Calculated properties

compound, space group, functional, mean electron mass [m_e]
InRbCsCl₃, C2/m, r²SCAN+rVV10, 0.85
PdMnSr₂O₆, R3̄, r²SCAN+U, 0.90
K₂OHBr, P2₁/m, r2SCAN meta-GGA, 0.44
NpMg₂Tl₃Se₆, C2/m, r²SCAN+rVV10, 2.10
ScTl₃F₆, Fm3̄m, r2SCAN meta-GGA, 0.62
SnMnMg₂O₆, R3, r²SCAN+U, 2.10
CdKGeBr₅, C2/c, r²SCAN+rVV10, 0.64
NH₃SO₃, Pbca, r²SCAN+rVV10, 0.54
Fe₅NiO₈, C2/m, r²SCAN+U, 2.50
C13H14O3S, P-1, r²SCAN+rVV10, 7.40
Sr6AsN2I3, C2/m, r²SCAN+rVV10, 0.56
WCs₃F₈, I4̄2m, r²SCAN+U, 3.50
C₁₆H₁₆O₂, P2₁/c, r²SCAN+rVV10, 2.20
TiTcIrSn, F-43m, r2SCAN meta-GGA, 0.70
Dy₃SmS₆, P2₁/m, r2SCAN meta-GGA, 0.74
SnBeAg₂S₄, I4̄, r2SCAN meta-GGA, 0.23